First-principles data

Calculations on rhombohedral SnPu3Na3S8 in R-3m, no. 166 with r²SCAN yield an on-site magnetic moment m_Pu of 4.70 μ_B and an on-site magnetic moment m_Sn of 0.04 μ_B.
Calculations on Y6FeAl2 in P-62m with r²SCAN yield an on-site magnetic moment m_Fe of -2.60 μ_B and an on-site magnetic moment m_Al of -0.05 μ_B.
With r2SCAN+U+rVV10, we obtain for monoclinic Ni2LiBr6 in C2/m, no. 12 an on-site magnetic moment m_Ni of 1.54 μ_B.
Calculations on rhombohedral NpKCs2Cl6 in R-3m, no. 166 with r2SCAN+rVV10 yield an on-site magnetic moment m_Np of 3.66 μ_B.